According to MACE-MPA-0 (machine-learned potential), AgMgZn4 [P-6] (remark: doubtful: the cell and its end members may not have kept one structure) has an energy of mixing from AgZn5 and AgMg5 in the P-62m structure of -40.02 meV/atom.